formula  symmetry  method  result
Cd3(BO3)2  #2  r²SCAN  shear modulus G 31.5 GPa; Young modulus 86.3 GPa; ν 0.37; volumetric mass density 5.61 g cm⁻³; bulk modulus B 105 GPa; elastic anisotropy index Aᵁ 0.49
Na2HfReO6  I4/m  HSE  theoretical band gap 0.0 eV